compound, space group, method, heat of formation [eV atom⁻¹]
Mn3FeP4, R3, DFT (PBE), -0.47